DFT results

crystal; symmetry; case; functional; remark; result
monoclinic HfO2; P2_1/c; (N_O + N_O) complex, charge +3, spin 1/2, on the O site with 3 Hf at a mean 2.08 Å and the O site with 3 Hf at a mean 2.08 Å, about C1 symmetry, nucleus: O with 4 Hf at 2.11 to 2.29 Å, 2.81 Å from the atom with the most spin; r²SCAN on HSE06 geometries; in a test radical the isotropic part was over 25% off the all-electron value; "isotropic ¹⁷O hyperfine coupling a -4.70 MHz; axial ¹⁷O hyperfine coupling b (A∥ = a + 2b) -2.64 MHz"
α-quartz SiO2; P3221; Cu on Si's site, charge 0, spin 3/2, about C2 symmetry, nucleus: O with 1 Si at 1.63 Å and 1 Cu at 1.78 Å, 1.78 Å from the atom with the most spin, mean of 2 alike; PBEsol on HSE06 geometries; -; "isotropic ¹⁷O hyperfine coupling a -16.3 MHz; axial ¹⁷O hyperfine coupling b (A∥ = a + 2b) -10.3 MHz; quadrupole coupling eQVzz/h of ¹⁷O -4.83 MHz; net spin on the atom (in its Voronoi cell) 0.405 electrons"